Relaxed structures from a DFT study of the gas-phase ligand exchange MoOCl3 + Al(C2H5)3 → MoO(C2H5)Cl2 + Al(C2H5)2Cl

They can include metastable forms and fragments. Learned potentials proposed many of the starting structures.

A free molecule (2 C, 2 Cl, 5 H, 1 Mo and 1 O atoms, doublet), relaxed in ωB97X-D3(BJ):
11
pbc="F F F"
Mo 0.041 1.585 0.379
C 0.371 -0.254 -0.537
H 1.448 -0.423 -0.347
H 0.244 -0.113 -1.623
C -0.494 -1.382 0.011
H -0.246 -2.338 -0.478
H -1.562 -1.181 -0.168
H -0.351 -1.513 1.095
Cl 0.696 1.073 2.486
Cl 1.423 2.837 -0.904
O -1.571 1.709 0.086

The products' complex (1 Al, 6 C, 3 Cl, 15 H, 1 Mo and 1 O atoms, doublet), relaxed in ωB97X-D3(BJ):
27
pbc="F F F"
Mo -1.571 -0.453 -0.062
Cl -3.005 0.691 -1.402
Cl -2.993 -2.198 0.176
Cl -0.122 1.612 -0.199
O -0.083 -1.256 -0.39
Al 1.327 -0.07 -0.814
C -1.674 -0.068 1.983
H -1.847 -1.01 2.522
H -0.719 0.371 2.305
C -2.838 0.913 2.16
H -3.791 0.488 1.808
H -2.666 1.86 1.626
H -2.959 1.155 3.229
C 1.502 -0.019 -2.75
H 2.106 -0.886 -3.076
H 2.093 0.87 -3.036
C 0.152 -0.01 -3.484
H 0.265 0.014 -4.58
H -0.447 -0.906 -3.247
H -0.457 0.865 -3.202
C 2.704 -0.263 0.549
H 3.251 -1.203 0.345
H 3.452 0.539 0.412
C 2.187 -0.26 1.995
H 2.994 -0.405 2.733
H 1.45 -1.063 2.162
H 1.691 0.693 2.241

The products' complex (1 Al, 6 C, 3 Cl, 15 H, 1 Mo and 1 O atoms, doublet), relaxed in ωB97X-V:
27
pbc="F F F"
Mo 0.726 1.524 0.173
Cl 0.836 -0.575 -1.311
Cl 1.495 2.624 -1.663
Cl 0.765 3.368 1.488
O -0.803 0.832 0.559
Al -1.32 -0.688 -0.478
C -2.549 -0.088 -1.87
H -3.567 -0.031 -1.437
H -2.613 -0.875 -2.646
C -2.179 1.256 -2.52
H -1.183 1.22 -2.993
H -2.156 2.076 -1.779
H -2.898 1.558 -3.301
C 2.161 0.59 1.376
H 2.051 0.951 2.411
H 1.972 -0.496 1.35
C 3.542 0.932 0.802
H 3.736 2.018 0.807
H 3.668 0.564 -0.229
H 4.324 0.455 1.418
C -1.489 -2.214 0.726
H -2.451 -2.108 1.265
H -1.609 -3.129 0.113
C -0.345 -2.405 1.734
H -0.221 -1.519 2.382
H -0.51 -3.27 2.4
H 0.619 -2.573 1.223

An intermediate (1 Al, 6 C, 3 Cl, 15 H, 1 Mo and 1 O atoms, doublet), relaxed in ωB97X-D3(BJ):
27
pbc="F F F"
Mo 1.179 1.041 2.041
Cl 0.486 1.043 4.228
Cl 3.373 0.882 2.726
Cl -1.167 0.432 1.568
O 1.18 2.517 1.346
Al -0.193 -0.05 -0.392
C 0.107 1.521 -1.503
H 1.115 1.939 -1.346
H 0.082 1.18 -2.555
C -0.953 2.615 -1.289
H -0.811 3.472 -1.968
H -0.922 3.008 -0.26
H -1.974 2.234 -1.458
C 1.707 -0.648 0.682
H 2.762 -0.379 0.541
H 1.475 -1.05 -0.33
C 1.525 -1.797 1.689
H 0.523 -2.243 1.607
H 2.274 -2.59 1.542
H 1.643 -1.465 2.737
C -1.014 -1.695 -1.039
H -0.421 -2.104 -1.879
H -1.023 -2.482 -0.265
C -2.45 -1.406 -1.512
H -2.954 -2.303 -1.911
H -3.078 -1.025 -0.689
H -2.47 -0.644 -2.31

The reactants' complex (1 Al, 6 C, 3 Cl, 15 H, 1 Mo and 1 O atoms, doublet), relaxed in ωB97X-D3(BJ):
27
pbc="F F F"
Mo -1.097 -2.393 -0.382
Cl -0.477 -3.585 1.407
Cl -0.694 -3.256 -2.405
Cl -3.284 -2.844 -0.288
O -1.094 -0.732 -0.26
Al 0.373 0.736 0.095
C -0.605 2.358 -0.414
H -1.483 2.476 0.248
H 0.026 3.244 -0.208
C -1.05 2.368 -1.885
H -1.616 3.275 -2.159
H -1.697 1.505 -2.119
H -0.186 2.308 -2.569
C 1.53 -0.163 -1.245
H 2.458 0.404 -1.435
H 0.996 -0.188 -2.212
C 1.904 -1.578 -0.811
H 1.075 -2.133 -0.291
H 2.223 -2.252 -1.622
H 2.677 -1.581 -0.027
C 0.694 0.276 1.984
H 1.131 -0.738 2.061
H 1.474 0.95 2.386
C -0.562 0.366 2.865
H -0.365 0.123 3.924
H -1.001 1.377 2.841
H -1.352 -0.326 2.523
